Calculated properties

crystal  theory  minimum bond length from adsorbed-species oxygen to surface platinum [Å]  r_max(C–C), adsorbate-internal bonds [Å]  carbon–oxygen bond length in the adsorbate [Å]
CH3CH(CH3)OH(ads) on Pt(111)  rev-vdW-DF2  2.30  1.52  1.47